| Crystal | Space group | Case | Functional | Remark | Result |
|---|---|---|---|---|---|
| α-Ta | - | interstitial H atom, at the global minimum of its migration energy profile | PBEsol | this method missed its lab check | relaxation volume 2.7 Å³ |
| monoclinic HfO2 | P21/c | C substituting for O adjacent to Ti substituting for Hf, lowest formation energy configuration for each q | DD-r2SCAN | not checked against measurements | relaxation volume (charge +4, Fermi level at the valence band top) 3.1 Å³; relaxation volume (charge +4, Fermi level at the conduction band bottom) 8.1 Å³; slope of the formation energy with tensile biaxial strain in the (001) plane (charge +4, Fermi level at the valence band top) 77 meV/%; slope of the formation energy with tensile strain under uniaxial stress along [100] (charge +4, Fermi level at the valence band top) 42 meV/% |
| C | Fd-3m | substitutional B adjacent to an interstitial H atom, lowest formation energy configuration for each q | HSE06 | the pair may not be bound | relaxation volume (charge -2, Fermi level at the valence band top) 7.3 Å³; relaxation volume (charge -2, Fermi level at the conduction band bottom) 5.6 Å³; slope of the formation energy with tensile biaxial strain in the (001) plane (charge -2, Fermi level at the valence band top, minimum over orientations) -393 meV/%; slope of the formation energy with tensile biaxial strain in the (001) plane (charge -2, Fermi level at the valence band top, maximum over orientations) -348 meV/%; slope of the formation energy with tensile strain under uniaxial stress along [110] (charge -2, Fermi level at the valence band top, minimum over orientations) -329 meV/%; slope of the formation energy with tensile strain under uniaxial stress along [110] (charge -2, Fermi level at the valence band top, maximum over orientations) -56 meV/% |
| α-quartz SiO2 | - | F substituting for O adjacent to an O-site vacancy, lowest formation energy configuration for each q | r²SCAN | not checked against measurements | relaxation volume (charge +1, Fermi level at the valence band top) -12.9 Å³; relaxation volume (charge +1, Fermi level at the conduction band bottom) 2.1 Å³; slope of the formation energy with tensile biaxial strain in the (001) plane (charge +1, Fermi level at the valence band top) 59 meV/%; slope of the formation energy with tensile strain under uniaxial stress along [100] (charge +1, Fermi level at the valence band top, minimum over orientations) 0 meV/%; slope of the formation energy with tensile strain under uniaxial stress along [100] (charge +1, Fermi level at the valence band top, maximum over orientations) 56 meV/% |
| Si2N2O | Cmc21 | Mn on Si's site, in its lowest form at each charge | r²SCAN | not checked against measurements | relaxation volume (charge -2, Fermi level at the valence band top) 17.2 Å³; relaxation volume (charge -2, Fermi level at the conduction band bottom) -4.1 Å³ |
| hexagonal GeO2 | - | F substituting for O adjacent to an interstitial H atom, lowest formation energy configuration for each q | HSE06 | not checked against measurements | relaxation volume (charge 0) 14.2 Å³; slope of the formation energy with tensile biaxial strain in the (001) plane (charge 0) -31 meV/%; slope of the formation energy with tensile strain under uniaxial stress along [100] (charge 0, minimum over orientations) -29 meV/%; slope of the formation energy with tensile strain under uniaxial stress along [100] (charge 0, maximum over orientations) 2 meV/% |
| Ge | - | interstitial Ti atom, lowest formation energy configuration for each q | r²SCAN | - | relaxation volume (charge +2, Fermi level at the valence band top) 17.1 Å³; relaxation volume (charge +2, Fermi level at the conduction band bottom) 32.0 Å³; slope of the formation energy with tensile biaxial strain in the (001) plane (charge +2, Fermi level at the valence band top) -100 meV/%; slope of the formation energy with tensile strain under uniaxial stress along [110] (charge +2, Fermi level at the valence band top, minimum over orientations) -51 meV/%; slope of the formation energy with tensile strain under uniaxial stress along [110] (charge +2, Fermi level at the valence band top, maximum over orientations) -47 meV/% |
| α-Ti | - | substitutional Ga adjacent to a lattice vacancy, at the global minimum of its migration energy profile | PBEsol | a rival form or path lies close; this method missed its lab check | relaxation volume -10.0 Å³ |